First-principles data

| crystal | system | method | mean bond distance from Bi in the top atomic layer to neighbouring host atoms [Å] | average bond length between Bi in the second atomic layer and its host neighbors [Å] | average length of the Bi–host bonds in the third atomic layer, in the trough between dimer rows [Å] | d̄(Bi–host), third layer, under-row site [Å] | ⟨d(Bi–host)⟩, layer 4, between dimer rows [Å] | mean nearest-neighbour Bi–host distance in the fourth atomic layer, below a dimer row [Å] |
|---|---|---|---|---|---|---|---|---|
| H-covered Si(001)-2×1, strained by +1.5% in its plane | neutral Bi atom on Si's site, 2.44 nm² cell | r2SCAN+rVV10 | 2.75 | 2.73 | 2.69 | 2.65 | 2.69 | 2.62 |